With GGA-PBEsol, we obtain for adsorbed atomic Si on the (111) surface of Cu [Fm-3m] (unreconstructed, with the A step (close-packed, with a square microfacet), on the vicinal (557) surface with terraces 12.4 Å wide, one Si per 7.6 Å of step, with Si in the terrace's middle, bonded to 4 Cu of the terrace) (remark: converged only to about 0.04 eV) a change in the work function from the clean surface's of 0.00 eV.